Simulation summary

| Crystal | Space group | System | Method | Result |
|---|---|---|---|---|
| MgHfPd2 | Fm-3m | +3% biaxial strain in the (111) plane, other dimensions held | PET-OMat-S (machine-learned potential) | total energy per atom referenced to zero strain 25.50 meV/atom; average in-plane stress (σxx + σyy)/2 (tensile > 0) 7.308 GPa |
| La2Br4ICl | Amm2 | +2.4% shear strain between [010] and [100] | r²SCAN | total energy per atom referenced to zero strain 1.122 meV/atom; shear component of the stress tensor 0.440 GPa |